Formula  Space group  Functional  net magnetization [Bohr magnetons per atom]
Li$_{3}$Cu$_{2}$Si  P$\bar{3}$m1, No. 164  r2SCAN+rVV10  0.00
niobium monoselenide (NbSe)  P$\bar{6}$m2, No. 187  PBE  0.00
rhombohedral trinickel diselenide  R32, No. 155  r2SCAN  0.00
Ag$_{2}$BaS$_{2}$  P$\bar{3}$m1, No. 164  r2SCAN+rVV10  0.00
Re2Al3Si  P4mm  r2SCAN  0.11
LiFeO2  Fd-3m  HSE06  1.25
AgFeSe2  Pna21  r2SCAN+rVV10  0.00
LiAg$_{4}$SbO$_{4}$  P2/c, No. 13  r2SCAN+rVV10  0.00
Sc$_{2}$TcRu$_{3}$  P6$_{3}$/mmc, No. 194  r2SCAN  0.00
SiI  P6$_{3}$/mmc, No. 194  vdW-DF3-opt2  0.00
CsBa$_{2}$Ta$_{3}$O$_{10}$  P4/mmm, No. 123  HSE06  0.00
Tl$_{2}$Pd$_{3}$S$_{4}$  Fmmm, No. 69  r2SCAN  0.00
InSbBr$_{6}$  C2, No. 5  vdW-DF-cx  0.00
ICl3  P-1  r2SCAN+rVV10  0.00
Ti$_{2}$Cu  I4/mcm, No. 140  r2SCAN  0.00
Cs$_{2}$AgCuO$_{2}$  C2/m, No. 12  r2SCAN+rVV10  0.00
CaMg$_{5}$Sb$_{2}$As$_{2}$  P$\bar{3}$m1, No. 164  r2SCAN+rVV10  0.00
Zr$_{2}$CP  P6$_{3}$/mmc, No. 194  r2SCAN  0.00
Ca$_{3}$PtAu$_{4}$  P$\bar{6}$, No. 174  r2SCAN  0.00
(PCl4)(SeCl5)  P4/nmm  r2SCAN+D4  0.00
LaScCo4B4  P4/mmm  r2SCAN  0.00
Ba$_{2}$HfSnO$_{6}$  Fm$\bar{3}$m, No. 225  PBEsol  0.00
molybdenum mononitride (MoN)  P6$_{3}$/mmc, No. 194  r2SCAN  0.00
Y$_{2}$NS  R$\bar{3}$m, No. 166  r2SCAN  0.00
Tc$_{4}$Pt$_{5}$B  R3m, No. 160  r2SCAN  0.00
Li$_{2}$Mg$_{2}$HfTeSe$_{4}$  C2/m, No. 12  r2SCAN  0.00
CaPd$_{2}$Ga$_{2}$  I4/mmm, No. 139  PBE  0.00
zinc acetylide (ZnC$_{2}$)  P$\bar{6}$m2, No. 187  LDA  0.00
Na$_{2}$H(OH)  P2$_{1}$/m, No. 11  r2SCAN  0.00
NaLaO2  R-3m  r2SCAN+rVV10  0.00
MoMn2B  Cmcm  r2SCAN  0.00
Ba$_{2}$Mg  I4/mcm, No. 140  r2SCAN  0.13